First-principles data

Br5 Cl1 Cs2 In1 Na1 (space group I4mm, tetragonal) by DFT (LDA) => mixing energy relative to Cs<sub>2</sub>NaInCl<sub>6</sub> and Cs<sub>2</sub>NaInBr<sub>6</sub> in the Fm-3m structure 2.505 meV per atom
Br3 Cl3 Cs2 In1 Na1 (space group Fmm2, orthorhombic) by DFT-PBEsol (remark: doubtful: the cell and its end members may not have kept one structure) => mixing energy relative to Cs<sub>2</sub>NaInCl<sub>6</sub> and Cs<sub>2</sub>NaInBr<sub>6</sub> in the Fm-3m structure 4.172 meV per atom